Simulation summary

gaseous BeI, name: beryllium monoiodide
functional: G0W0@ωB97X-D3(BJ)//ωB97X-D3(BJ)
remark: not checked against measurements
vertical ionization energy from occupied level 1 (counted from the HOMO, degenerate levels as one): 8.5 eV
vertical ionization energy from occupied level 2 (counted from the HOMO, degenerate levels as one): 10.4 eV
vertical ionization energy from occupied level 3 (counted from the HOMO, degenerate levels as one): 12.2 eV
vertical ionization energy from occupied level 4 (counted from the HOMO, degenerate levels as one): 12.5 eV
vertical ionization energy from occupied level 5 (counted from the HOMO, degenerate levels as one): 21.3 eV

gaseous Ta(SiMe3)Cl4, name: tetrachloro(trimethylsilyl)tantalum
functional: G0W0@ωB97X-D3(BJ)//ωB97X-D3(BJ)
remark: not checked against measurements
vertical ionization energy from occupied level 1 (counted from the HOMO, degenerate levels as one): 9.1 eV
vertical ionization energy from occupied level 2 (counted from the HOMO, degenerate levels as one): 11.0 eV
vertical ionization energy from occupied level 3 (counted from the HOMO, degenerate levels as one): 11.2 eV
vertical ionization energy from occupied level 4 (counted from the HOMO, degenerate levels as one): 11.6 eV
vertical ionization energy from occupied level 5 (counted from the HOMO, degenerate levels as one): 11.9 eV
vertical ionization energy from occupied level 6 (counted from the HOMO, degenerate levels as one): 12.6 eV

gaseous CoCp(C2H4), name: (cyclopentadienyl)(ethylene)cobalt
functional: G0W0@ωB97X-D3(BJ)//ωB97X-D3(BJ)
remark: not checked against measurements
vertical ionization energy from occupied level 1 (counted from the HOMO, degenerate levels as one): 7.5 eV
vertical ionization energy from occupied level 2 (counted from the HOMO, degenerate levels as one): 7.6 eV
vertical ionization energy from occupied level 3 (counted from the HOMO, degenerate levels as one): 7.8 eV
vertical ionization energy from occupied level 4 (counted from the HOMO, degenerate levels as one): 8.1 eV
vertical ionization energy from occupied level 5 (counted from the HOMO, degenerate levels as one): 8.2 eV
vertical ionization energy from occupied level 6 (counted from the HOMO, degenerate levels as one): 8.8 eV

gaseous AlMe2Br, name: bromodimethylaluminium
functional: G0W0@ωB97X-D3(BJ)//ωB97X-D3(BJ)
vertical ionization energy from occupied level 1 (counted from the HOMO, degenerate levels as one): 10.2 eV

gaseous CuCp, name: (cyclopentadienyl)copper
functional: G0W0@ωB97X-D3(BJ)//ωB97X-D3(BJ)
remark: not checked against measurements
vertical ionization energy from occupied level 1 (counted from the HOMO, degenerate levels as one): 7.6 eV
vertical ionization energy from occupied level 2 (counted from the HOMO, degenerate levels as one): 10.0 eV
vertical ionization energy from occupied level 3 (counted from the HOMO, degenerate levels as one): 10.5 eV
vertical ionization energy from occupied level 4 (counted from the HOMO, degenerate levels as one): 12.7 eV
vertical ionization energy from occupied level 5 (counted from the HOMO, degenerate levels as one): 13.0 eV
vertical ionization energy from occupied level 6 (counted from the HOMO, degenerate levels as one): 13.5 eV

gaseous SnCl3(O2CH), name: trichloro(formato)tin
functional: G0W0@ωB97X-D3(BJ)//ωB97X-D3(BJ)
vertical ionization energy from occupied level 1 (counted from the HOMO, degenerate levels as one): 12.0 eV

gaseous GaF3(CO), name: carbonyltrifluorogallium
functional: G0W0@ωB97X-D3(BJ)//ωB97X-D3(BJ)
vertical ionization energy from occupied level 1 (counted from the HOMO, degenerate levels as one): 14.5 eV

gaseous TiClBr3, name: tribromochlorotitanium
functional: G0W0@ωB97X-D3(BJ)//ωB97X-D3(BJ)
remark: not checked against measurements
vertical ionization energy from occupied level 1 (counted from the HOMO, degenerate levels as one): 10.8 eV
vertical ionization energy from occupied level 2 (counted from the HOMO, degenerate levels as one): 11.0 eV
vertical ionization energy from occupied level 3 (counted from the HOMO, degenerate levels as one): 12.0 eV
vertical ionization energy from occupied level 4 (counted from the HOMO, degenerate levels as one): 12.5 eV
vertical ionization energy from occupied level 5 (counted from the HOMO, degenerate levels as one): 12.8 eV
vertical ionization energy from occupied level 6 (counted from the HOMO, degenerate levels as one): 12.9 eV

gaseous SiCl2(SMe2), name: dichloro(dimethyl sulfide)silicon
functional: G0W0@ωB97X-D3(BJ)//ωB97X-D3(BJ)
vertical ionization energy from occupied level 1 (counted from the HOMO, degenerate levels as one): 8.5 eV
vertical ionization energy from occupied level 2 (counted from the HOMO, degenerate levels as one): 10.7 eV
vertical ionization energy from occupied level 3 (counted from the HOMO, degenerate levels as one): 10.8 eV
vertical ionization energy from occupied level 4 (counted from the HOMO, degenerate levels as one): 11.3 eV
vertical ionization energy from occupied level 5 (counted from the HOMO, degenerate levels as one): 11.8 eV
vertical ionization energy from occupied level 6 (counted from the HOMO, degenerate levels as one): 12.1 eV

gaseous C2H, name: ethynyl radical
functional: G0W0@ωB97X-D3(BJ)//ωB97X-D3(BJ)
remark: not checked against measurements
vertical ionization energy from occupied level 1 (counted from the HOMO, degenerate levels as one): 11.7 eV
vertical ionization energy from occupied level 2 (counted from the HOMO, degenerate levels as one): 12.2 eV
vertical ionization energy from occupied level 3 (counted from the HOMO, degenerate levels as one): 14.6 eV
vertical ionization energy from occupied level 4 (counted from the HOMO, degenerate levels as one): 18.8 eV
vertical ionization energy from occupied level 5 (counted from the HOMO, degenerate levels as one): 24.6 eV
vertical ionization energy from occupied level 6 (counted from the HOMO, degenerate levels as one): 25.2 eV

gaseous BMeCl2, name: dichloro(methyl)borane
functional: G0W0@ωB97X-D3(BJ)//ωB97X-D3(BJ)
vertical ionization energy from occupied level 1 (counted from the HOMO, degenerate levels as one): 11.7 eV
vertical ionization energy from occupied level 2 (counted from the HOMO, degenerate levels as one): 11.8 eV
vertical ionization energy from occupied level 3 (counted from the HOMO, degenerate levels as one): 12.1 eV
vertical ionization energy from occupied level 4 (counted from the HOMO, degenerate levels as one): 13.1 eV
vertical ionization energy from occupied level 5 (counted from the HOMO, degenerate levels as one): 13.9 eV
vertical ionization energy from occupied level 6 (counted from the HOMO, degenerate levels as one): 14.4 eV

gaseous SiI(NMe2)2, name: bis(dimethylamido)iodosilicon
functional: G0W0@ωB97X-D3(BJ)//ωB97X-D3(BJ)
remark: not checked against measurements
vertical ionization energy from occupied level 1 (counted from the HOMO, degenerate levels as one): 7.3 eV
vertical ionization energy from occupied level 2 (counted from the HOMO, degenerate levels as one): 8.7 eV
vertical ionization energy from occupied level 3 (counted from the HOMO, degenerate levels as one): 8.9 eV
vertical ionization energy from occupied level 4 (counted from the HOMO, degenerate levels as one): 9.3 eV
vertical ionization energy from occupied level 5 (counted from the HOMO, degenerate levels as one): 9.5 eV
vertical ionization energy from occupied level 6 (counted from the HOMO, degenerate levels as one): 9.9 eV

gaseous HfCl2(NH3), name: amminedichlorohafnium
functional: G0W0@ωB97X-D3(BJ)//ωB97X-D3(BJ)
remark: not checked against measurements; spin-contaminated
vertical ionization energy from occupied level 1 (counted from the HOMO, degenerate levels as one): 6.4 eV
vertical ionization energy from occupied level 2 (counted from the HOMO, degenerate levels as one): 11.4 eV
vertical ionization energy from occupied level 3 (counted from the HOMO, degenerate levels as one): 11.7 eV
vertical ionization energy from occupied level 4 (counted from the HOMO, degenerate levels as one): 12.1 eV
vertical ionization energy from occupied level 5 (counted from the HOMO, degenerate levels as one): 12.7 eV
vertical ionization energy from occupied level 6 (counted from the HOMO, degenerate levels as one): 14.1 eV

gaseous RhH(PF3), name: hydrido(trifluorophosphine)rhodium
functional: G0W0@ωB97X-D3(BJ)//ωB97X-D3(BJ)
remark: not checked against measurements
vertical ionization energy from occupied level 1 (counted from the HOMO, degenerate levels as one): 7.9 eV
vertical ionization energy from occupied level 2 (counted from the HOMO, degenerate levels as one): 8.7 eV
vertical ionization energy from occupied level 3 (counted from the HOMO, degenerate levels as one): 9.3 eV
vertical ionization energy from occupied level 4 (counted from the HOMO, degenerate levels as one): 9.9 eV
vertical ionization energy from occupied level 5 (counted from the HOMO, degenerate levels as one): 12.4 eV
vertical ionization energy from occupied level 6 (counted from the HOMO, degenerate levels as one): 13.5 eV

gaseous As(vinyl)3, name: trivinylarsine
functional: G0W0@ωB97X-D3(BJ)//ωB97X-D3(BJ)
vertical ionization energy from occupied level 1 (counted from the HOMO, degenerate levels as one): 8.8 eV
vertical ionization energy from occupied level 2 (counted from the HOMO, degenerate levels as one): 10.0 eV
vertical ionization energy from occupied level 3 (counted from the HOMO, degenerate levels as one): 10.7 eV
vertical ionization energy from occupied level 4 (counted from the HOMO, degenerate levels as one): 11.4 eV
vertical ionization energy from occupied level 5 (counted from the HOMO, degenerate levels as one): 11.7 eV
vertical ionization energy from occupied level 6 (counted from the HOMO, degenerate levels as one): 13.8 eV

gaseous GaH2(NH3), name: amminedihydridogallium
functional: G0W0@ωB97X-D3(BJ)//ωB97X-D3(BJ)
remark: not checked against measurements
vertical ionization energy from occupied level 1 (counted from the HOMO, degenerate levels as one): 6.6 eV
vertical ionization energy from occupied level 2 (counted from the HOMO, degenerate levels as one): 9.9 eV
vertical ionization energy from occupied level 3 (counted from the HOMO, degenerate levels as one): 10.4 eV
vertical ionization energy from occupied level 4 (counted from the HOMO, degenerate levels as one): 11.7 eV
vertical ionization energy from occupied level 5 (counted from the HOMO, degenerate levels as one): 12.1 eV
vertical ionization energy from occupied level 6 (counted from the HOMO, degenerate levels as one): 14.9 eV

gaseous WH2F, name: fluorodihydridotungsten
functional: G0W0@ωB97X-D3(BJ)//ωB97X-D3(BJ)
remark: not checked against measurements
vertical ionization energy from occupied level 1 (counted from the HOMO, degenerate levels as one): 8.6 eV
vertical ionization energy from occupied level 2 (counted from the HOMO, degenerate levels as one): 9.1 eV
vertical ionization energy from occupied level 3 (counted from the HOMO, degenerate levels as one): 9.3 eV
vertical ionization energy from occupied level 4 (counted from the HOMO, degenerate levels as one): 11.5 eV
vertical ionization energy from occupied level 5 (counted from the HOMO, degenerate levels as one): 11.9 eV
vertical ionization energy from occupied level 6 (counted from the HOMO, degenerate levels as one): 12.3 eV

gaseous Ru(chd)(CO)3, name: tricarbonyl(1,3-cyclohexadiene)ruthenium
functional: G0W0@ωB97X-D3(BJ)//ωB97X-D3(BJ)
remark: not checked against measurements
vertical ionization energy from occupied level 1 (counted from the HOMO, degenerate levels as one): 8.1 eV
vertical ionization energy from occupied level 2 (counted from the HOMO, degenerate levels as one): 9.0 eV
vertical ionization energy from occupied level 3 (counted from the HOMO, degenerate levels as one): 9.0 eV
vertical ionization energy from occupied level 4 (counted from the HOMO, degenerate levels as one): 9.3 eV
vertical ionization energy from occupied level 5 (counted from the HOMO, degenerate levels as one): 9.6 eV
vertical ionization energy from occupied level 6 (counted from the HOMO, degenerate levels as one): 11.3 eV

gaseous Pt(PF3)4, name: tetrakis(trifluorophosphine)platinum
functional: G0W0@ωB97X-D3(BJ)//ωB97X-D3(BJ)
remark: not checked against measurements
vertical ionization energy from occupied level 1 (counted from the HOMO, degenerate levels as one): 9.6 eV
vertical ionization energy from occupied level 2 (counted from the HOMO, degenerate levels as one): 12.1 eV
vertical ionization energy from occupied level 3 (counted from the HOMO, degenerate levels as one): 14.6 eV
vertical ionization energy from occupied level 4 (counted from the HOMO, degenerate levels as one): 15.4 eV
vertical ionization energy from occupied level 5 (counted from the HOMO, degenerate levels as one): 16.2 eV
vertical ionization energy from occupied level 6 (counted from the HOMO, degenerate levels as one): 16.6 eV

gaseous GeBr2I, name: dibromoiodogermyl radical
functional: G0W0@ωB97X-D3(BJ)//ωB97X-D3(BJ)
remark: not checked against measurements
vertical ionization energy from occupied level 1 (counted from the HOMO, degenerate levels as one): 9.0 eV
vertical ionization energy from occupied level 2 (counted from the HOMO, degenerate levels as one): 10.2 eV
vertical ionization energy from occupied level 3 (counted from the HOMO, degenerate levels as one): 10.4 eV
vertical ionization energy from occupied level 4 (counted from the HOMO, degenerate levels as one): 10.9 eV
vertical ionization energy from occupied level 5 (counted from the HOMO, degenerate levels as one): 11.1 eV
vertical ionization energy from occupied level 6 (counted from the HOMO, degenerate levels as one): 11.3 eV

gaseous Ni(CO)3(NH3), name: amminetricarbonylnickel
functional: G0W0@ωB97X-D3(BJ)//ωB97X-D3(BJ)
remark: not checked against measurements
vertical ionization energy from occupied level 1 (counted from the HOMO, degenerate levels as one): 7.5 eV
vertical ionization energy from occupied level 2 (counted from the HOMO, degenerate levels as one): 8.4 eV
vertical ionization energy from occupied level 3 (counted from the HOMO, degenerate levels as one): 12.7 eV
vertical ionization energy from occupied level 4 (counted from the HOMO, degenerate levels as one): 14.2 eV
vertical ionization energy from occupied level 5 (counted from the HOMO, degenerate levels as one): 15.4 eV
vertical ionization energy from occupied level 6 (counted from the HOMO, degenerate levels as one): 15.8 eV

gaseous SiMe2(NHSiMe3), name: dimethyl(trimethylsilylamido)silicon
functional: G0W0@ωB97X-D3(BJ)//ωB97X-D3(BJ)
remark: not checked against measurements
vertical ionization energy from occupied level 1 (counted from the HOMO, degenerate levels as one): 7.0 eV
vertical ionization energy from occupied level 2 (counted from the HOMO, degenerate levels as one): 9.6 eV
vertical ionization energy from occupied level 3 (counted from the HOMO, degenerate levels as one): 10.0 eV
vertical ionization energy from occupied level 4 (counted from the HOMO, degenerate levels as one): 10.8 eV
vertical ionization energy from occupied level 5 (counted from the HOMO, degenerate levels as one): 11.0 eV
vertical ionization energy from occupied level 6 (counted from the HOMO, degenerate levels as one): 11.3 eV

gaseous TaCl3(OiPr), name: trichloro(isopropoxo)tantalum
functional: G0W0@ωB97X-D3(BJ)//ωB97X-D3(BJ)
remark: not checked against measurements
vertical ionization energy from occupied level 1 (counted from the HOMO, degenerate levels as one): 7.1 eV
vertical ionization energy from occupied level 2 (counted from the HOMO, degenerate levels as one): 11.3 eV
vertical ionization energy from occupied level 3 (counted from the HOMO, degenerate levels as one): 11.5 eV
vertical ionization energy from occupied level 4 (counted from the HOMO, degenerate levels as one): 12.0 eV
vertical ionization energy from occupied level 5 (counted from the HOMO, degenerate levels as one): 12.1 eV
vertical ionization energy from occupied level 6 (counted from the HOMO, degenerate levels as one): 12.4 eV

gaseous WCl(OH), name: chloro(hydroxo)tungsten
functional: G0W0@ωB97X-D3(BJ)//ωB97X-D3(BJ)
remark: not checked against measurements; a ground state's spin is unsure
vertical ionization energy from occupied level 1 (counted from the HOMO, degenerate levels as one): 7.1 eV
vertical ionization energy from occupied level 2 (counted from the HOMO, degenerate levels as one): 8.6 eV
vertical ionization energy from occupied level 3 (counted from the HOMO, degenerate levels as one): 8.6 eV
vertical ionization energy from occupied level 4 (counted from the HOMO, degenerate levels as one): 12.4 eV
vertical ionization energy from occupied level 5 (counted from the HOMO, degenerate levels as one): 13.4 eV
vertical ionization energy from occupied level 6 (counted from the HOMO, degenerate levels as one): 13.9 eV

gaseous SiH2(NsBu2), name: (di-sec-butylamido)dihydridosilicon
functional: G0W0@ωB97X-D3(BJ)//ωB97X-D3(BJ)
remark: not checked against measurements
vertical ionization energy from occupied level 1 (counted from the HOMO, degenerate levels as one): 7.0 eV
vertical ionization energy from occupied level 2 (counted from the HOMO, degenerate levels as one): 8.6 eV
vertical ionization energy from occupied level 3 (counted from the HOMO, degenerate levels as one): 9.6 eV
vertical ionization energy from occupied level 4 (counted from the HOMO, degenerate levels as one): 11.1 eV
vertical ionization energy from occupied level 5 (counted from the HOMO, degenerate levels as one): 11.2 eV
vertical ionization energy from occupied level 6 (counted from the HOMO, degenerate levels as one): 11.8 eV

gaseous HfH2F, name: fluorodihydridohafnium
functional: G0W0@ωB97X-D3(BJ)//ωB97X-D3(BJ)
remark: not checked against measurements; a structure keeps a stray imaginary mode
vertical ionization energy from occupied level 1 (counted from the HOMO, degenerate levels as one): 7.8 eV
vertical ionization energy from occupied level 2 (counted from the HOMO, degenerate levels as one): 10.6 eV
vertical ionization energy from occupied level 3 (counted from the HOMO, degenerate levels as one): 11.8 eV
vertical ionization energy from occupied level 4 (counted from the HOMO, degenerate levels as one): 15.3 eV
vertical ionization energy from occupied level 5 (counted from the HOMO, degenerate levels as one): 15.8 eV
vertical ionization energy from occupied level 6 (counted from the HOMO, degenerate levels as one): 35.5 eV

gaseous Sc(OH), name: hydroxoscandium
functional: G0W0@ωB97X-D3(BJ)//ωB97X-D3(BJ)
remark: not checked against measurements; spin-contaminated
vertical ionization energy from occupied level 1 (counted from the HOMO, degenerate levels as one): 6.2 eV
vertical ionization energy from occupied level 2 (counted from the HOMO, degenerate levels as one): 11.9 eV
vertical ionization energy from occupied level 3 (counted from the HOMO, degenerate levels as one): 16.5 eV
vertical ionization energy from occupied level 4 (counted from the HOMO, degenerate levels as one): 29.8 eV
vertical ionization energy from occupied level 5 (counted from the HOMO, degenerate levels as one): 39.5 eV

gaseous GeOI, name: iodooxogermanium
functional: G0W0@ωB97X-D3(BJ)//ωB97X-D3(BJ)
remark: not checked against measurements
vertical ionization energy from occupied level 1 (counted from the HOMO, degenerate levels as one): 9.7 eV
vertical ionization energy from occupied level 2 (counted from the HOMO, degenerate levels as one): 10.3 eV
vertical ionization energy from occupied level 3 (counted from the HOMO, degenerate levels as one): 10.6 eV
vertical ionization energy from occupied level 4 (counted from the HOMO, degenerate levels as one): 11.4 eV
vertical ionization energy from occupied level 5 (counted from the HOMO, degenerate levels as one): 11.6 eV
vertical ionization energy from occupied level 6 (counted from the HOMO, degenerate levels as one): 11.9 eV

gaseous InMe(iBu), name: isobutyl(methyl)indium
functional: G0W0@ωB97X-D3(BJ)//ωB97X-D3(BJ)
remark: not checked against measurements
vertical ionization energy from occupied level 1 (counted from the HOMO, degenerate levels as one): 6.7 eV
vertical ionization energy from occupied level 2 (counted from the HOMO, degenerate levels as one): 8.6 eV
vertical ionization energy from occupied level 3 (counted from the HOMO, degenerate levels as one): 9.2 eV
vertical ionization energy from occupied level 4 (counted from the HOMO, degenerate levels as one): 11.7 eV
vertical ionization energy from occupied level 5 (counted from the HOMO, degenerate levels as one): 11.8 eV
vertical ionization energy from occupied level 6 (counted from the HOMO, degenerate levels as one): 12.2 eV

gaseous SiMe(NMe2)2, name: bis(dimethylamido)(methyl)silicon
functional: G0W0@ωB97X-D3(BJ)//ωB97X-D3(BJ)
remark: not checked against measurements
vertical ionization energy from occupied level 1 (counted from the HOMO, degenerate levels as one): 6.8 eV
vertical ionization energy from occupied level 2 (counted from the HOMO, degenerate levels as one): 8.3 eV
vertical ionization energy from occupied level 3 (counted from the HOMO, degenerate levels as one): 8.5 eV
vertical ionization energy from occupied level 4 (counted from the HOMO, degenerate levels as one): 8.8 eV
vertical ionization energy from occupied level 5 (counted from the HOMO, degenerate levels as one): 9.5 eV
vertical ionization energy from occupied level 6 (counted from the HOMO, degenerate levels as one): 11.4 eV

gaseous TaCl3(NMe2), name: trichloro(dimethylamido)tantalum
functional: G0W0@ωB97X-D3(BJ)//ωB97X-D3(BJ)
remark: not checked against measurements
vertical ionization energy from occupied level 1 (counted from the HOMO, degenerate levels as one): 6.8 eV
vertical ionization energy from occupied level 2 (counted from the HOMO, degenerate levels as one): 9.7 eV
vertical ionization energy from occupied level 3 (counted from the HOMO, degenerate levels as one): 11.5 eV
vertical ionization energy from occupied level 4 (counted from the HOMO, degenerate levels as one): 11.8 eV
vertical ionization energy from occupied level 5 (counted from the HOMO, degenerate levels as one): 12.0 eV
vertical ionization energy from occupied level 6 (counted from the HOMO, degenerate levels as one): 12.0 eV

gaseous P(SH)2, name: bis(sulfanyl)phosphorus
functional: G0W0@ωB97X-D3(BJ)//ωB97X-D3(BJ)
remark: not checked against measurements
vertical ionization energy from occupied level 1 (counted from the HOMO, degenerate levels as one): 7.7 eV
vertical ionization energy from occupied level 2 (counted from the HOMO, degenerate levels as one): 9.8 eV
vertical ionization energy from occupied level 3 (counted from the HOMO, degenerate levels as one): 10.2 eV
vertical ionization energy from occupied level 4 (counted from the HOMO, degenerate levels as one): 10.5 eV
vertical ionization energy from occupied level 5 (counted from the HOMO, degenerate levels as one): 10.9 eV
vertical ionization energy from occupied level 6 (counted from the HOMO, degenerate levels as one): 11.1 eV